Calculated properties

| crystal | symmetry | case | theory | remark | hole conductivity effective mass (directional harmonic mean) [m₀] |
|---|---|---|---|---|---|
| AuAsS4 | C2/c | - | DFT-LDA | - | 1.711 |
| orthorhombic HfO₂ | Pmn2₁, #31 | under +3.38% shear between [100] and [010] | DFT-LDA | doubtful | 3.372 |